First-principles data

| Crystal | Symmetry | System | Theory | Remark | Result |
|---|---|---|---|---|---|
| monoclinic HfSnTeS₃ | Pm | - | PBE+D3(BJ) | - | formation energy per atom -0.90 eV atom⁻¹ |
| trigonal Pb₃S₂Se | P3̄m1 | (112̄0) surface plane, 4.3 Å film | HSE | - | theoretical band gap Eg 2.37 eV |
| monoclinic Nb₂WVO₈ | P2/m | fluorine substitutional on oxygen (next to 2 Nb and 1 W), 1 in 16 | LDA | - | a-axis length 4.805 Å; length of lattice vector b 2.801 Å; c-axis lattice parameter 9.615 Å; average nearest-neighbor distance at the 3-coordinate dopant site 2.167 Å; change in cell volume per atom 0.142 % |
| monoclinic W₂MoGeSi₅ | Cm | (010) surface plane, 9.1 Å film | MACE-MPA-0 (machine-learned potential) | - | surface energy 1.84 J/m^2 |
| GaAl3B2N6 | Cm | - | GGA-PBE | doubtful | direction-averaged hole mass mh (harmonic mean) 0.869 m₀ |
| orthorhombic FeB | Cmcm | (001) surface plane, 5.9 Å film | PET-OMat-S (machine-learned potential) | - | surface energy 3.04 J/m^2 |
| HfTiSi2 | Pmc21 | (010) surface, 15.4 Å film | WC | - | DOS near EF (about ±0.2 eV) 0.616 states/eV per atom |
| tetragonal PtPb₄ | P4/nbm | (101) surface plane, 8.9 Å film | GGA-PBEsol | - | surface energy 0.55 J/m^2 |
| rock-salt LaS | Fm-3m | - | PBEsol+D3(BJ) | - | DOS near EF (about ±0.2 eV) 0.526 states/eV per atom; Fermi velocity averaged over the Fermi surface 7.436 10⁵ m/s |
| Ir3Rh | C2/m | (010) surface, 8.1 Å film | LDA | - | DOS near EF (about ±0.2 eV) 1.299 states/eV per atom |
| monoclinic ordered GaTe₀.₅Se₀.₅ | Cm | sheet, 2 layers | HSE06@PBE | doubtful | CBM depth below vacuum 3.82 eV |
| tetragonal CaZnF₄ | I4₁/a | (001) surface plane, 8.2 Å film | r²SCAN | - | valence band maximum below the vacuum level 8.61 eV |
| monoclinic ordered TiSi₀.₅Ge₀.₅ | Pm | neutral titanium vacancy (site 6 of 8), 32-atom cell | r²SCAN | - | DOS near EF (about ±0.4 eV) 0.539 states/eV per atom |
| Ni2AuAg | C2/m | - | GGA-PBE | without LO-TO splitting | highest phonon wavenumber at q = 0 (without LO–TO splitting) 229 cm-1 |
| BaCdPF | P4/nmm | (100) surface, 13.1 Å film | PBE+D3(BJ) | - | CBM depth below vacuum 2.43 eV |
| monoclinic SnPbPCl | P2/m | - | GGA-PBEsol | - | highest zone-center phonon frequency of the computed cell 255.8 cm-1 |